Computed values

* rhombohedral NaYS<sub>2</sub> in R-3m, #166, neutral Y vacancy, 28-atom cell, from the pure elements: PET-OMat-S (machine-learned potential) defect formation energy 9.51 eV
* Al6P2As3Sb in Cm: DFT-PBEsol hole mass (harmonic mean over directions) 0.295 m_e
* K2NiF4-type Sr<sub>2</sub>MnO<sub>4</sub>, neutral interstitial O, 28-atom cell, from the pure elements: DFT-PBEsol defect formation energy 1.07 eV
* TaMoPt4Si6 in Pm: DFT-PBE density of states within about 0.4 eV of the Fermi level 0.237 states/eV per atom